Simulation summary

Formula & Theory & Remark & Adsorption energy referenced to the isolated gas-phase atom (negative if bound) [eV] \\
\hline
Pb/Ir(100) (single adatom) & RPBE & the same calculation in r2SCAN+rVV10 missed its lab check on metal adatoms & -4.552 \\
single Co atom adsorbed on Ru(0001) at a biaxial strain of −1.5% & r2SCAN+rVV10 & this method missed its lab check on metal adatoms & -3.973 \\
a single V adatom on Si(111), with one Cl on each top Si atom & r2SCAN+rVV10 & this method missed its lab check on metal adatoms; a lower site may have been missed; the adatom is metastable, as it's lower once it enters or rearranges the surface; may depend on the cell and k-mesh & -3.047 \\
Nb/Al(100) (single adatom) & DFT-PBEsol & the same calculation in r2SCAN+rVV10 missed its lab check on metal adatoms; the adatom is metastable, as it's lower once it enters or rearranges the surface; functionals disagree on its spin & -5.402 \\